DFT-LDA gives AlCl3 (space group R-3) a computed VBM–CBM gap of 4.97 eV.
DFT (PBEsol) gives Li2TaNbO6 (space group R-3) (-1.2% biaxial strain in the (0001) plane) a lattice strain perpendicular to the (0001) planes of 0.887 %.
r2SCAN meta-GGA predicts that breithauptite (NiSb) (space group P63/mmc) (remark: doubtful: it includes the strain energy of another functional's geometry) has a formation energy per atom of -0.26 eV per atom. In the lab, it shows a formation enthalpy of -66.2 kJ/mol (γ).
DFT-LDA predicts that GaAl2P3 (space group P3m1) (-2.4% biaxial strain in the (0001) plane) (remark: without LO-TO splitting) has a highest Γ-point phonon frequency of 463 1/cm.
DFT (PBEsol) gives NiBe3 (space group Pm-3m) an elastic constant C44 of 163.0 GPa and a Hill-averaged Poisson ratio of 0.293.
DFT (PBE) predicts that MoP2 (space group C2/m) (+3% biaxial strain in the (001) plane, other dimensions held) has an average nearest-neighbor distance of 2.448 angstrom, a minimum first-shell distance around P of 2.272 angstrom and a distance from P to its farthest first-shell neighbor of 2.811 angstrom.
DFT (PBE) predicts that Ba3Pb3P4S16 (space group C2/m) has a hole eff. mass (directional harmonic avg.) of 1.102 m0.
r²SCAN+D3(BJ) gives ZrVCSi (space group R3m) an electronic DOS in a window of about ±0.2 eV centered on the Fermi energy of 0.484 states/eV per atom, a mean magnitude of the group velocity on the Fermi surface of 3.627 10⁵ m/s, a spin polarization near the Fermi level of -2.25 % and a maximum site-projected spin moment of 0.628 Bohr magnetons.
DFT (PBE) gives LiBiO2 (space group R-3m) a lowest q = 0 optical phonon frequency ν_opt (minus sign if imaginary) of -179.8 1/cm.
PET-OMat-S (machine-learned potential) gives Fe2CoMn (space group Imm2) (remark: without LO-TO splitting) a highest Γ-point phonon frequency of 311 1/cm.
r2SCAN meta-GGA gives Mo3Sb2 (space group R-3m) a volume per atom of 19.6 Å3/atom.
PBE+D3(BJ) predicts that In4S3Te3 (space group C2/m) has an electronic DOS in a window of about ±0.2 eV centered on the Fermi energy of 0.214 states/eV per atom.